First-principles data

amorphous Fe57Co21Ta12Mo10 alloy (at.%)
functional: r2SCAN meta-GGA
remark: a learned potential made the glass
mass density ρm: 9.76 g/cm3

a-SiO2–Al2O3 (77.3 mol% SiO2, 22.7 mol% Al2O3)
functional: r2SCAN+rVV10
remark: a learned potential made the glass
mass density ρm: 2.36 g/cm3

a-La2O3–Y2O3–Al2O3 (73 mol% La2O3, 18 mol% Y2O3, 9 mol% Al2O3)
functional: r2SCAN+rVV10
remark: a learned potential made the glass
mass density ρm: 5.88 g/cm3

a-La2O3–SiO2–HfO2 (51.5 mol% La2O3, 34.8 mol% SiO2, 13.6 mol% HfO2)
functional: r2SCAN+rVV10
remark: a learned potential made the glass
dens.: 5.770 g/cm3
E: 84.956 GPa
average cation coordination number: 6.148
avg. bond length: 2.323 Å
energy of formation: -3.600 eV atom⁻¹

a-ZnO–Al2O3–In2O3–Ga2O3 (47.3 mol% ZnO, 22.9 mol% Al2O3, 19.8 mol% In2O3, 9.9 mol% Ga2O3)
functional: r2SCAN+rVV10
remark: a learned potential made the glass
mass density ρm: 5.18 g/cm3

a-Al2O3–SiO2–B2O3 (41.1 mol% Al2O3, 45 mol% SiO2, 14 mol% B2O3)
functional: r2SCAN+rVV10
remark: a learned potential made the glass
mass density ρm: 2.59 g/cm3

amorphous Lu50Ta50 oxide
functional: r2SCAN+rVV10
remark: a learned potential made the glass
mass density ρm: 8.58 g/cm3

a-Ge35Sb13Se52 (at.%)
functional: r2SCAN+rVV10
remark: a learned potential made the glass
dens.: 4.875 g/cm3
E: 25.584 GPa
⟨CN⟩: 2.893
avg. bond length: 2.538 Å
energy of formation: -0.134 eV atom⁻¹

a-La2O3–SiO2–Al2O3 (35.4 mol% La2O3, 46.2 mol% SiO2, 18.5 mol% Al2O3)
functional: a learned potential
dens.: 4.520 g/cm3
atomic density: 68.542 atoms/nm³
average cation coordination number: 5.497

a-ZnO–SiO2–WO3 (60 mol% ZnO, 20 mol% SiO2, 20 mol% WO3)
functional: r2SCAN+rVV10
remark: a learned potential made the glass
mass density ρm: 5.30 g/cm3

amorphous B55La36Si9 oxynitride with 23% N
functional: r2SCAN+rVV10
remark: a learned potential made the glass
dens.: 4.331 g/cm3
E: 69.843 GPa
average cation coordination number: 4.723
avg. bond length: 2.081 Å
energy of formation: -2.673 eV atom⁻¹

a-Al2O3–Nb2O5–TeO2 (25.2 mol% Al2O3, 7.3 mol% Nb2O5, 67.5 mol% TeO2)
functional: r2SCAN+rVV10
remark: a learned potential made the glass
dens.: 4.686 g/cm3
E: 67.299 GPa
average cation coordination number: 4.377
avg. bond length: 1.890 Å
energy of formation: -2.039 eV atom⁻¹

amorphous Co35Fe30Si12P23 alloy (at.%)
functional: r2SCAN meta-GGA
remark: a learned potential made the glass
dens.: 6.999 g/cm3
⟨CN⟩: 11.335
avg. bond length: 2.492 Å
energy of formation: -0.204 eV atom⁻¹

a-Al2O3–ZrO2 (85.2 mol% Al2O3, 14.8 mol% ZrO2)
functional: r2SCAN+rVV10
remark: a learned potential made the glass
mass density ρm: 3.44 g/cm3

a-Si0.69La0.21Al0.1O0.74N0.74
functional: r2SCAN+rVV10
remark: a learned potential made the glass
mass density ρm: 3.83 g/cm3

amorphous Si94Zr6 oxynitride with 28% N
functional: r2SCAN+rVV10
remark: a learned potential made the glass
mass density ρm: 2.69 g/cm3

amorphous Si67Ca33 oxide
functional: r2SCAN+rVV10
remark: a learned potential made the glass
dens.: 2.645 g/cm3
E: 72.314 GPa
average cation coordination number: 4.625
avg. bond length: 1.939 Å
energy of formation: -3.127 eV atom⁻¹

a-Al2O3–SrO–HfO2 (41.8 mol% Al2O3, 41.1 mol% SrO, 17 mol% HfO2)
functional: r2SCAN+rVV10
remark: a learned potential made the glass
mass density ρm: 4.39 g/cm3

a-ZrO2–HfO2–Ta2O5 (80 mol% ZrO2, 14.7 mol% HfO2, 5.3 mol% Ta2O5)
functional: r2SCAN+rVV10
remark: a learned potential made the glass
mass density ρm: 6.36 g/cm3

a-As42S58 (at.%)
functional: r2SCAN+rVV10
remark: a learned potential made the glass
mass density ρm: 3.16 g/cm3

a-Ni50B40Ta10
functional: r2SCAN meta-GGA
remark: a learned potential made the glass
mass density ρm: 9.17 g/cm3

a-Ta2O5–TiO2–GeO2 (28.2 mol% Ta2O5, 50 mol% TiO2, 21.8 mol% GeO2)
functional: r2SCAN+rVV10
remark: a learned potential made the glass
dens.: 5.739 g/cm3
E: 88.066 GPa
average cation coordination number: 5.347
avg. bond length: 1.919 Å
energy of formation: -2.905 eV atom⁻¹

a-Ge26Te22Se52 (at.%)
functional: r2SCAN+rVV10
remark: a learned potential made the glass
mass density ρm: 4.49 g/cm3

a-Ge25As10Se65 (at.%)
functional: r2SCAN+rVV10
remark: a learned potential made the glass
dens.: 4.170 g/cm3
E: 13.952 GPa
⟨CN⟩: 2.593
avg. bond length: 2.391 Å
energy of formation: -0.164 eV atom⁻¹

a-Al0.83Hf0.17O0.74N0.56
functional: r2SCAN+rVV10
remark: a learned potential made the glass
mass density ρm: 4.57 g/cm3

amorphous La50Ti50 alloy
functional: r2SCAN meta-GGA
remark: a learned potential made the glass; the alloy has partly unmixed
mass density ρm: 5.76 g/cm3

a-Ge28Si24As8Se40 (at.%)
functional: r2SCAN+rVV10
remark: a learned potential made the glass
mass density ρm: 4.15 g/cm3

a-SnO2–ZnO–Ga2O3 (48.6 mol% SnO2, 38.4 mol% ZnO, 13 mol% Ga2O3)
functional: r2SCAN+rVV10
remark: a learned potential made the glass
dens.: 6.031 g/cm3
E: 111.436 GPa
average cation coordination number: 5.072
avg. bond length: 2.011 Å
energy of formation: -1.756 eV atom⁻¹

a-Ge37Te17Se46 (at.%)
functional: r2SCAN+rVV10
remark: a learned potential made the glass
dens.: 4.674 g/cm3
E: 21.522 GPa
⟨CN⟩: 2.720
avg. bond length: 2.464 Å
energy of formation: -0.122 eV atom⁻¹

a-SiO2–TiO2–Li2O (71.7 mol% SiO2, 21.4 mol% TiO2, 7 mol% Li2O)
functional: r2SCAN+rVV10
remark: a learned potential made the glass
mass density ρm: 2.49 g/cm3

amorphous Zr73Al27 alloy (at.%)
functional: r2SCAN meta-GGA
remark: a learned potential made the glass
mass density ρm: 5.73 g/cm3

amorphous Al73Si16Zr11 oxide
functional: r2SCAN+rVV10
remark: a learned potential made the glass
dens.: 3.267 g/cm3
E: 130.670 GPa
average cation coordination number: 4.652
avg. bond length: 1.825 Å
energy of formation: -3.208 eV atom⁻¹